DFT results

When the etch step (*O)3Si(OH) + HCl(g) → (*O)3SiCl + H2O(g) (HCl replacing OH) on amorphous SiO₂ (4.1 OH/nm²) (initial first coordination shell of one Si: four O neighbors at 1.60, 1.63, 1.64, 1.64 Å, in-plane cell area 1.45 nm²) is calculated with ωB97M-V//r²SCAN+rVV10 (remark: not checked against measurements; one patch of a glass that a learned potential made; one site of one small amorphous model; the surface is metastable, as it has a lower form), the E_ads before reaction (negative = bound) is -0.33 eV, the reaction energy from the separated reactants to the separated products is 0.25 eV, the lowest reaction energy found among the sites, separated reactants to separated products is 0.20 eV, the energy of the adsorbed product state with respect to the separated reactants is 0.04 eV and the reaction energy of the product desorption step is 0.21 eV.

When a Bᵢ center in m-hafnium oxide (total spin moment of 0 μB in the +3 charge state and 1 μB in the +2 charge state, with a metastable structure in the +3 charge state) is calculated with r²SCAN (remark: one charge is never the lowest (negative U); such values missed their lab check), the reorganization energy in charge state +3, from the optimized geometry of charge state +2 is 1.99 eV, the Huang-Rhys parameter for charge state +3, from the relaxed geometry of charge state +2 is 51, the effective phonon frequency ħΩ for charge state +3 in the +3/+2 configuration coordinate diagram is 36 meV and the effective phonon frequency ħΩ for charge state +2 in the +3/+2 configuration coordinate diagram is 42 meV.

We ran RPBE on rescaled r²SCAN geometries on a Sᵢ center in copper (Cu) (Fm3̄m, cubic) (p(S₂) = 1 bar, compound formation neglected) (remark: not checked against measurements) and found that its log10 of the equilibrium concentration of dissolved S in atoms per host atom at 100 °C is -32.5, its log10 of the equilibrium concentration of dissolved S in atoms per host atom at 400 °C is -20.1 and its log10 of the equilibrium concentration of dissolved S in atoms per host atom at 800 °C is -14.4.

When the reaction CCHCO* → CHC* + CO* on Mo(110) is calculated with RPBE//rev-vdW-DF2, the reaction barrier measured from the adsorbed reactant is 0.65 eV.

We ran r²SCAN+rVV10 on CHF3 adsorbed on bare C54-TiSi2(001) (coverage 0.64 per nm², intact) (remark: the thin slab distorts; the surface is metastable, as it has a lower form) and found that its adsorption-induced deformation energy of the surface is 0.02 eV, its E(adsorbate in adsorbed geometry) − E(relaxed free adsorbate) is 0.05 eV, its interaction energy of adsorbate and substrate frozen in their adsorbed geometries is -0.57 eV, its change in nonlocal dispersion energy on adsorption is -0.17 eV, its zero-point vibrational energy difference upon adsorption is 0.01 eV and its maximum harmonic frequency of the adsorbate is 3108 cm^-1.

When the reaction Si2H5* + H* → SiH2* + SiH4(g) (elimination from an adsorbed fragment; the group's SiH3 leaves with the other site's H, and its Si atom bonds to that site) at the two atoms of one dimer (Si-Si2H5 and Si-H) on otherwise H-covered Si(001)-2×1 (2.36 nm² cell) is calculated with HSE06-D3(BJ)//r²SCAN+rVV10 with a CCSD(T) cluster correction (remark: not checked against measurements), the reaction energy ΔE_r to the isolated products is 1.44 eV, the reaction energy to the adsorbed products, before desorption is 1.14 eV and the E_des (product) is 0.30 eV.

When a vacancy of In next to a vacancy of O in InGaZnO4 (P2/m) (with its cations ordered, on the In site with 6 O neighbours at a mean 2.19 Å and the O site with 3 In + 1 Zn neighbours at a mean 2.12 Å, net spin 1 μB at charge +2 and 2 μB at charge +1, in a metastable form at charge +2) is calculated with HSE (remark: may be a broken-symmetry spin state; one charge is never the lowest (negative U); one charge would lose its carrier to a band; from an extrapolated curve; such barriers missed their lab check, and real ones can be far lower), the E_b,p (classical, CC diagram, q = +1 before capture) is 0.25 eV and the ΔE_b for h⁺ capture (Marcus), initial charge state +1 is 0.27 eV.

We ran rev-vdW-DF2 on CH2C(O)CHCC(CC)CC adsorbed on Ru(10-11) (remark: this method missed its lab check) and found that its formation energy referenced to gas-phase CH₄, H₂O and H₂ is 9.70 eV.

When the initial uptake of tetrakis(dimethylamido)hafnium after the inhibitor benzotriazole (100 Pa; a layer with a one-molecule gap in each cell wherever it stays) on bare Cu(111) as against amorphous SiO₂ with 4.1 × 10¹⁴ OH/cm² (partial pressure of the precursor: 10 Pa) is calculated with transition-state theory on r²SCAN+rVV10 (no better than guessing on published processes) (remark: this method missed its lab check on sticking probabilities; first steps on ideal surfaces, not a film's selectivity; one patch of a glass that a learned potential made; the limits are for a further step that takes 1 s or no time; the slab has a lower form; this approach missed its lab check on selectivity; uptake on Cu(111) may be too high; uptake on SiO2 may be too low), the minimum log10 ratio of the uptake rate on Cu(111) to that on SiO₂ at 250 °C is -18.3, the minimum log10 ratio of the uptake rate on Cu(111) to that on SiO₂ at 350 °C is -16.8, the upper limit of the common logarithm of the uptake rate on Cu(111) divided by that on SiO₂, 250 °C is -15.2 and the upper limit of the common logarithm of the uptake rate on Cu(111) divided by that on SiO₂, 350 °C is -13.0.

We ran ωB97M-V//ωB97X-D3(BJ) on the gas-phase electron-impact dissociative ionization Sc(OH) + e⁻ → OH⁺ + Sc + 2e⁻ (remark: not checked against measurements; spin-contaminated) and found that its thermochemical reaction threshold ΔE(0 K) is 17.81 eV.

When the gas-phase reaction MgCl(NMe2) → MgCl + NMe2 is calculated with r²SCAN-D4//PBE0-D3(BJ) (remark: not checked against measurements), the bond strength as the dissociation enthalpy at T = 298 K is 248.8 kJ mol⁻¹.

We ran ωB97M-V//ωB97X-D3(BJ) on the gas-phase reaction e + Nb(SH)₂ → SH⁺ + Nb(SH) + 2e (remark: not checked against measurements) and found that its thermochemical reaction threshold ΔE(0 K) is 14.08 eV.

We ran ωB97M-V//ωB97X-D3(BJ) on the gas-phase dissociation NiCp2⁺ → NiCp⁺ + Cp (remark: not checked against measurements; may be wrong, to judge by measurements; a structure keeps a stray imaginary mode) and found that its dissociation energy D_0 is 3.71 eV.

We ran r²SCAN ΔSCF on r²SCAN+rVV10 geometries on a C atom (bonded to 2 F, and to Ni of the surface) of intact adsorbed CF2 on clean NiAl(110) slab (1.08 nm⁻² coverage) (remark: not checked against measurements; at best metastable, as a reacted form is lower) and found that its C 1s binding energy shift relative to C bonded to 2 F in gas-phase CF₂, with the work function of the adsorbate-free surface added is -6.25 eV, its initial-state C 1s CLS vs C bonded to 2 F in CF₂(g), after adding Φ of the adsorbate-free surface is 0.51 eV and its screening contribution to the C 1s binding energy shift with respect to C bound to 2 F in gaseous CF₂, with the work function of the adsorbate-free surface added is -6.76 eV.

We ran r²SCAN+rVV10 on one Mo atom on free-standing monolayer GaS with one S vacancy in the upper face (remark: not checked against measurements; a trap on the path costs more to leave; from below, a trap on the path costs more to leave; assumes that the spin changes freely) and found that its top-to-bottom penetration barrier (E_b) from the as-landed adsorbed state is 2.17 eV and its bottom-to-top penetration barrier (E_b) from the as-landed adsorbed state is 0.70 eV.

We ran r²SCAN on the B_{Al}–O_{N} center in 2H-aluminum nitride (charge +1, Cs symmetry, local vibrational mode: the 2nd highest of 2) (remark: may lie within the host's longitudinal optical band) and found that its fraction of the mode's kinetic energy localized on the defect's B atom is 0.57, its KE(N)/KE(mode) for N at 1.53 Å from defect B (maximum over 3 such atoms) is 0.11, its fractional contribution to the mode's kinetic energy from the 2nd largest contributor of 3 nitrogen atoms 1.53 Å from the defect's boron is 0.09, its mode kinetic energy fraction on N at 1.53 Å from the defect B atom (3rd highest value among 3 such neighbors) is 0.03 and its polar angle θ of the displacement relative to c (defect B) is 28 deg.

When an ordered monolayer of the aminosilane C6H17NSi (O-H* + R-SiMe2(NMe2) → O-SiMe2R* + HNMe2, R = ethyl) on β-Si₃N₄(0001) substrate with 6.0 OH sites/nm² and 6.0 NH sites/nm² (areal density 2 nm⁻², 1-molecule supercell) is calculated with optB88-vdW on rev-vdW-DF2 geometries (remark: this kind of calculation missed its lab check; such changes were mostly too negative), the coating-induced vacuum level shift without band bending is -1.13 eV.

When a Ti_{Cu} center in AlCu (C2/m, monoclinic) (the 4i Cu position whose shortest interatomic distance is 2.49 Å, to Al, lattice parameter β = 125°) is calculated with GGA-PBEsol (remark: not checked against measurements), the formation energy relative to the most stable Ti site in the extreme Cu-rich limit, where a native defect has zero formation energy is 0.37 eV, the formation energy relative to the most stable Ti site in the extreme Al-rich limit, where a native defect has zero formation energy is 0.00 eV and the relative formation energy of Ti (most stable site = 0) at chemical potentials midway between the two limits is 0.00 eV.

We ran r²SCAN+rVV10 on an unsupported 8-cation-layer Hf₀.₅Zr₀.₅O₂ (110) slab cleaved from the tetragonal P42/nmc phase (indexed on a 3.6 × 3.6 × 5.2 Å cell, Hf and Zr in alternate planes, in-plane lattice relaxed, with areas as cut, bare) (remark: not checked against measurements; the k-mesh can miss a band edge) and found that its ionization energy averaged over both surfaces is 7.63 eV, its average electron affinity (EA) of the top and bottom surfaces is 3.62 eV and its calculated electronic band gap (counting any surface states) is 4.01 eV.

When an O atom (neighbours In at 2.08 Å (which has 5 O), In at 2.16 Å (6 O), In at 2.17 Å (6 O), In at 2.50 Å (6 O)) in amorphous In-Ga-Zn oxide (In:Ga:Zn = 4:1:1) (defect-free, quenched sample 2, 1 eV broadening, energy scale calibrated to ZnO's measured peak) is calculated with LAK with a full core hole on r²SCAN geometries (remark: such values missed their lab check; a learned potential made the glass), the leading-edge position of the O K-edge XAS at σ_abs = 0.25 Mb is 531.22 eV, the spectral centroid E_c of the oxygen K-edge absorption in the range 528 to 548 eV is 538.24 eV, the O K-edge XAS peak position (1st of 2 peaks) is 533.5 eV and the photon energy of O K-edge absorption peak 2 of 2 is 538.8 eV.

We ran RPBE//r²SCAN+rVV10 on the reaction hexyne → C6H10* (in which its C bonds to the surface's N; hexyne = 3-hexyne) on bare TiN(100) (1.16 nm² cell) (remark: r2SCAN+rVV10 missed its lab check on barriers) and found that its reaction barrier from the adsorbed state is 1.11 eV and its transition-state energy referenced to the reactants at infinite separation is 1.44 eV.

When interstitial O near the interface of amorphous Al2O3 on amorphous InGaZnO4 (2.3 Å into the amorphous Al2O3 from interface 1, bonded to 1 Al + 1 In + 1 O at charge +1, bonded to 2 Al + 1 In at charge -2) is calculated with HSE (remark: one site in one model; includes a wider rearrangement of the stack; the defect moves or rebonds away from this site; not converged with the cell's size; this method missed its lab check), the effective U for charge state 0 is 0.70 eV and the effective U for charge state -1 is -0.34 eV.

We ran RPBE//rev-vdW-DF2 on the elementary step *Al(acac)(CH₃)₂ → *Al(CH₃)₂ + *acac on RhAl(110) (Al/Rh-terminated) (acac: acetylacetonate) (remark: only an estimate, as no saddle converged; the reactant is unbound in this method, so this means little) and found that its reaction barrier measured from the adsorbed reactant is 0.75 eV.

We ran ωB97X-D3(BJ) on gaseous MoO2Cl(OtBu)⁺ (doublet, cation of: (tert-butoxo)chlorodioxomolybdenum) and found that its shortest central atom–ligand distance d(Mo–O) is 1.651 angstrom, its maximum centre-to-ligand Mo–O distance is 1.969 angstrom, its distance between the molybdenum and chlorine atoms is 2.215 angstrom, its smallest chlorine–molybdenum–oxygen angle is 112 deg, its θ_max(Cl–Mo–O) is 113 deg and its minimum bond angle θ(O–Mo–O) is 106 deg.